Calculated properties

cubic ordered Sr0.25Ca0.75 [Pm-3m] | LDA | polycrystalline transverse sound velocity 1.897 km s⁻¹ | Debye characteristic temperature from elastic data 185.9 K
orthorhombic ordered Hf1.5Zr0.5Ga [Fmm2] | PET-OMAD-S (machine-learned potential) | polycrystalline transverse sound velocity 2.258 km s⁻¹ | Debye characteristic temperature from elastic data 279.4 K
monoclinic Al2Ga4InYN8 [Cm] | MACE-MPA-0 (machine-learned potential) | polycrystalline transverse sound velocity 3.584 km s⁻¹ | Debye characteristic temperature from elastic data 511.2 K
Ni3PtAs8 [R-3] | PBEsol | polycrystalline transverse sound velocity 2.940 km s⁻¹ | Debye characteristic temperature from elastic data 386.1 K
monoclinic InBi2SbTe4Se2 [Cm] | PET-OMat-S+D3(BJ) (machine-learned potential) | polycrystalline transverse sound velocity 1.535 km s⁻¹ | Debye characteristic temperature from elastic data 163.5 K
cubic Si4GeC3 [P-43m] | PET-MAD-S 1.6 (machine-learned potential) | polycrystalline transverse sound velocity 5.964 km s⁻¹ | Debye characteristic temperature from elastic data 842.7 K
Ti4Pt4SiGe3 [P-43m] | MACE-MPA-0 (machine-learned potential) | polycrystalline transverse sound velocity 2.450 km s⁻¹ | Debye characteristic temperature from elastic data 314.2 K
hexagonal Al9NiFeBa [P-6m2] | PET-OMat-S (machine-learned potential) | polycrystalline transverse sound velocity 3.907 km s⁻¹ | Debye characteristic temperature from elastic data 488.5 K
monoclinic ordered Mg0.5Cd0.5SeO4 [C2/m] | MACE-MPA-0 (machine-learned potential) | polycrystalline transverse sound velocity 2.661 km s⁻¹ | Debye characteristic temperature from elastic data 365.4 K
HfGeZrTiO8 [P2] | PBEsol+U | polycrystalline transverse sound velocity 3.017 km s⁻¹ | Debye characteristic temperature from elastic data 436.1 K
cubic Ag3Co [Pm-3m] | EAM (force field) (remark: not the ground state) | polycrystalline transverse sound velocity 2.141 km s⁻¹ | Debye characteristic temperature from elastic data 286.1 K
triclinic Al2GaInSc8N12 [P-1] | MACE-MPA-0+D3(BJ) (machine-learned potential) | polycrystalline transverse sound velocity 5.313 km s⁻¹ | Debye characteristic temperature from elastic data 795.9 K
cubic Sn4PdNi3Zr4 [P-43m] | PBE | polycrystalline transverse sound velocity 2.954 km s⁻¹ | Debye characteristic temperature from elastic data 360.3 K
tetragonal V2BiLuO8 [I-4] | MACE-MPA-0+D3(BJ) (machine-learned potential) | polycrystalline transverse sound velocity 2.777 km s⁻¹ | Debye characteristic temperature from elastic data 403.1 K
trigonal Sn6AuCuZr10 [P-31m] | PET-OMat-S (machine-learned potential) | polycrystalline transverse sound velocity 2.752 km s⁻¹ | Debye characteristic temperature from elastic data 326.9 K
Ta3Nb [Fm-3m] | MACE-MPA-0 (machine-learned potential) | polycrystalline transverse sound velocity 1.419 km s⁻¹ | Debye characteristic temperature from elastic data 182.2 K; vs experiment: Nb0.25Ta0.75 (alloy, Im-3m): Debye temperature 260 K
monoclinic ordered Ta3.5Nb0.5CN [Pm] | PET-OMat-S (machine-learned potential) | polycrystalline transverse sound velocity 2.717 km s⁻¹ | Debye characteristic temperature from elastic data 377.4 K
tetragonal ordered Hf0.5Zr0.5SiSe0.25S0.75 [I4mm] | PET-OMAD-S (machine-learned potential) | polycrystalline transverse sound velocity 3.482 km s⁻¹ | Debye characteristic temperature from elastic data 449.3 K
cubic ordered Si0.125Ge0.875 [P-43m] | AM05 | polycrystalline transverse sound velocity 3.176 km s⁻¹ | Debye characteristic temperature from elastic data 368.8 K
Cd4SnSiO8 [F-43m] | PBEsol | polycrystalline transverse sound velocity 2.414 km s⁻¹ | Debye characteristic temperature from elastic data 346.4 K
orthorhombic Sn6W2Mo [C222] | PBE | polycrystalline transverse sound velocity 2.506 km s⁻¹ | Debye characteristic temperature from elastic data 306.4 K
orthorhombic KRb3Cs2Br6 [Cmmm] | r²SCAN | polycrystalline transverse sound velocity 1.537 km s⁻¹ | Debye characteristic temperature from elastic data 153.4 K
Y3ThN4 [Pm-3m] | PET-MAD-S 1.6 (machine-learned potential) | polycrystalline transverse sound velocity 3.762 km s⁻¹ | Debye characteristic temperature from elastic data 497.3 K
tetragonal ordered CaMo0.5W0.5O4 [I-4] | PET-OMat-S+D3(BJ) (machine-learned potential) | polycrystalline transverse sound velocity 2.365 km s⁻¹ | Debye characteristic temperature from elastic data 335.3 K
cubic ordered LiZnAs0.25P0.75 [P-43m] | PET-OMAD-S (machine-learned potential) | polycrystalline transverse sound velocity 3.509 km s⁻¹ | Debye characteristic temperature from elastic data 461.1 K
orthorhombic VNbTi2O8 [C222] | PET-OMat-S (machine-learned potential) | polycrystalline transverse sound velocity 3.227 km s⁻¹ | Debye characteristic temperature from elastic data 469.1 K
rhombohedral ordered GaAl0.5In0.5O3 [R3] | PBEsol | polycrystalline transverse sound velocity 3.883 km s⁻¹ | Debye characteristic temperature from elastic data 597.9 K
AlIn3P4 [P-43m] | SevenNet-0 (machine-learned potential) | polycrystalline transverse sound velocity 2.627 km s⁻¹ | Debye characteristic temperature from elastic data 299.0 K
monoclinic W2P3N [Cm] | PET-OMat-S (machine-learned potential) | polycrystalline transverse sound velocity 3.104 km s⁻¹ | Debye characteristic temperature from elastic data 420.8 K
Cd4HgTe2Se3 [Cm] | Stillinger-Weber (force field) | polycrystalline transverse sound velocity 1.932 km s⁻¹ | Debye characteristic temperature from elastic data 206.2 K
cubic ordered In0.75Ga0.25P [P-43m] | PBEsol | polycrystalline transverse sound velocity 2.790 km s⁻¹ | Debye characteristic temperature from elastic data 321.0 K
ZnCd4S4Se [Cm] | PET-MAD-S 1.6 (machine-learned potential) | polycrystalline transverse sound velocity 1.929 km s⁻¹ | Debye characteristic temperature from elastic data 222.0 K